Simulation summary

Formula & Symmetry & Method & Bulk modulus K [GPa] \\
\hline
β-NaVO3 & Pnma & r²SCAN & 37 \\
In$_2$Ga$_2$O$_3$(AsO$_4$)$_2$ & P321 & r2SCAN+rVV10 & 94 \\
ThPt$_5$Si & P4/mmm & r²SCAN & 201 \\
HfZr4Ge3 & I4/mcm & r²SCAN & 130 \\
Ba$_2$Sr$_2$Be$_2$(CN$_2$)$_3$N$_2$ & P4/mbm & r²SCAN & 81 \\
WMoTe4 & P-6m2 & r2SCAN+rVV10 & 40 \\
CsTi11Bi3 & P-3m1 & r2SCAN+rVV10 & 53 \\
FeGa & R$\bar{3}$m & r²SCAN & 130 \\
Zr$_2$GeIrTe$_2$ & P$\bar{4}$m2 & GGA-PBEsol & 110 \\
Hf$_7$B$_{10}$N$_2$ & R$\bar{3}$m & r²SCAN & 261 \\
Li$_2$PdAl & P4$_2$/mmc & r²SCAN & 74 \\
FePt$_4$Ga$_3$ & R3 & r²SCAN & 197 \\
PdMo$_{13}$S$_{26}$ & R3 & r2SCAN+rVV10 & 56 \\
ordered WSe$_{0.5}$S$_{1.5}$ & Cmce & r²SCAN & 41 \\
Th(CO$_3$)(OH)$_2$ & P2$_1$ & r2SCAN+rVV10 & 67 \\
Zr5CuZn3 & I4mm & r²SCAN & 113 \\
WTeO6 & R-3 & r2SCAN+U & 82 \\
Ru$_2$W$_3$O$_{12}$ & Cmm2 & r²SCAN & 191 \\
Ga$_4$BiAs$_3$ & P$\bar{4}$3m & r2SCAN+rVV10 & 64 \\
Ca3GeSe3S & R3m & r2SCAN+rVV10 & 58 \\
Pr2ZrS5 & Pnma & r²SCAN & 82 \\
Ti$_2$W$_3$N$_5$ & Amm2 & r²SCAN & 364 \\
Mg$_{22}$Ti$_6$O$_{27}$ & P$\bar{1}$ & r²SCAN & 175 \\
cubic RuTe$_2$ & - & r2SCAN+rVV10 & 126 \\